DFT results

Crystal	Space group	System	Functional	Remark	Result
Zr monomer at a close-packed step on Mo(110)	-	-	r2SCAN+rVV10	the slab's magnetism may be an artefact	energy at the step's foot relative to the terrace -0.988 eV
the reaction Co(tmeda)(C2H5)Cl* → Co(tmeda)(C2H4)Cl* + H* on Co(0001)	-	tmeda: tetramethylethylenediamine	rev-vdW-DF2	this method missed its lab check; the barrier may be far too high, as the path may not begin at the reactant's lowest pose; further bonds break past the saddle	activation barrier from the adsorbed reactant 1.46 eV
a-GaZnO (Ga:Zn = 2:1)	-	Zn atom (bonded to 4 O; 2.63 Å from the defect) at an O vacancy with one H 3.5 Å away (charge -1; as H on metal; the missing O was bonded to 2 Ga and 1 Zn; the metals nearest to the vacant site are Ga at 1.3 Å, Ga at 1.8 Å, Zn at 2.1 Å, Ga at 3.2 Å and Ga at 3.5 Å)	r²SCAN	such values missed their lab check; a learned potential made the glass; metals trap two of the electrons	quadrupole coupling C_Q of ⁶⁷Zn 28.4 MHz; field-gradient asymmetry η 0.40
fluorinated monoclinic HfO2(001) with 7.6 × 10¹⁴ bridging F atoms/cm²	-	surface Hf atom (bonded to 4 O and 2 F, and to F of the adsorbate; 1.0 Å below the adsorbate-free surface's top heavy atom) beside intact adsorbed ClF3, adsorbed at a surface density of 0.95 × 10¹⁴ per cm²	PBEsol ΔSCF on r2SCAN+rVV10 geometries	its lab check passed, but had no case like this; one of several forms of this termination; the surface is metastable, as it has a lower form; at best metastable, as a reacted form is lower; less sure for a transition metal in a compound	core-level Hf 4f7/2 binding-energy shift (relative to the substrate's own line) 0.22 eV
a-InZnO (In:Zn = 1:2)	-	Zn atom (bonded to 4 O; 2.92 Å from the defect) at an O vacancy (charge +2; the missing O was bonded to 1 In and 3 Zn; nearest metals Zn at 2.1 Å, Zn at 2.3 Å, In at 2.6 Å, Zn at 2.9 Å and Zn at 2.9 Å)	r²SCAN	not checked against measurements; a learned potential made the glass; without the cell's charged background, about 0.2 eV higher per unit of positive charge; with the core hole its sign may differ	initial-state Zn 1s binding-energy shift (relative to its element's mean in the defect-free film) 0.05 eV; initial-state Zn 1s binding-energy shift (relative to the same atom without the defect) -0.01 eV
product complex for the gas-phase ligand-exchange reaction In(C2H5)(CH3)2 + Zn(C2H5)2 → In(C2H5)2(CH3) + Zn(C2H5)(CH3)	-	multiplicity: singlet	PW6B95-D3(BJ)//ωB97X-D3(BJ)	not checked against measurements	enthalpy at 298 K relative to the separated reactants -35.1 kJ/mol
Ge4SeS3	P-1, No. 2	C_Ge, ordered alloy, 2i site coordinated by 2 S and 1 Se, mean distance 2.47 Å	DD-RSH-CAM	-	distance from the C atom to its nearest neighbour, S (charge +2) 1.69 Å; displacement of the C atom from the lattice site (charge +2) 1.14 Å; distance from the C atom to its nearest neighbour, S (charge +1) 1.74 Å; displacement of the C atom from the lattice site (charge +1) 1.07 Å; distance from the C atom to its nearest neighbour, S (charge 0) 1.73 Å; displacement of the C atom from the lattice site (charge 0) 1.10 Å
interstitial hydrogen close to the interface between Al2O3 and Al0.25Ga0.75N(0001)	-	amorphous Al2O3 side of interface 2, 4.6 Å in, Al0.25Ga0.75N N face (000-1), bonds to 1 O when q = +1, to 2 Al when q = -1	TASK	one site in one model; its depth differs with its charge; the same calculation in HSE06 missed its lab check	transition level above valence band of Al0.25Ga0.75N (+1/-1) 2.62 eV